Simulation summary

Task: estimate the DFT-r2SCAN result for the (110) surface of SrSb2 (space group P21/m) (6.4 Å film).
Answer: surface energy 0.48 J/m2

Task: estimate the DFT-HSE06 result for Sn_B in cubic boron nitride (1 in 27).
Answer: calculated widest gap near the Fermi level 5.376 eV and calculated gap between filled and empty levels 0.000 eV
When undoped BN (zincblende, F-43m) is measured, the band gap is 6.36 eV (298 K).

Task: estimate the HISS result for a sheet of NbMoSe3Te (space group Pmn21) (2 layers).
Answer: density of states within about 0.2 eV of the Fermi level 0.473 states/eV per atom

Q: What does DFT-r2SCAN give for the ordered CdSe0.6Te0.4 (100) surface (space group I-4m2, tetragonal) (6.6 Å film)?
A: The surface energy is 0.34 J/m2.

Task: estimate the LAK result for α-cristobalite silicon dioxide.
Answer: onset of strong absorption (10 per μm) 8.228 eV, reflectance at 589 nm 3.759 %, refractive index at 589 nm 1.481, extinction coefficient at 589 nm 0.000, refractive index at 193 nm 1.602 and extinction coefficient at 193 nm 0.001
As measured, SiO2 (P41212) has a refractive index of 1.52 (keatite, at 589 nm, single listed value).

Task: estimate the DFT-HSE06 result for Nb3WMo8 (space group Immm).
Answer: density of states within about 0.4 eV of the Fermi level 0.402 states/eV per atom

Task: estimate the DFT-r2SCAN result for Sn substituting for Al in LaAg6Al2 (space group P4/mmm) (1 in 8).
Answer: density of states within about 0.4 eV of the Fermi level 0.385 states/eV per atom

Task: estimate the DFT-r2SCAN result for La2Co2Pb3GeSi2 (space group C2, monoclinic).
Answer: mean distance from Ge to its 2 nearest neighbours 2.343 Å and mean distance from Pb to its 2 nearest neighbours 2.600 Å